Simulation summary

Task: estimate the PBE+D3(BJ) result for an atomically thin sheet of S1 Se1 Sn1 (space group Cm) (layer count 1) (remark: doubtful).
Answer: electron affinity 5.15 eV

Task: estimate the DFT (PBEsol) result for a (001) slab of cubic lithium iodide (5.9 Å thick).
Answer: electron affinity 1.89 eV
Measurements on LiI (Fm-3m) find an electron affinity of 1.4 eV.